Computed values

Calculations on Y4Zn4AlPb (#83) with PET-OMat-S (machine-learned potential) yield a bulk modulus of 62 GPa.